Computed values

Formula  Symmetry  Method  Result  measured
CdCs2Ge  #187  r2SCAN  density 3.52 g/cm³; energy above competing phases 141 meV/atom; cohesive energy 1.62 eV/atom; states at Fermi level 0.71 per eV per atom  -
MnCl2  #8  PBE  density 2.87 g/cm³; energy above competing phases 35 meV/atom; cohesive energy 3.33 eV/atom  MnCl2 (R-3m): cohesive energy 3.5 eV per atom (heats of formation); MnCl2 (scacchite, R-3m): density 2.98 g/cm³ (specific gravity)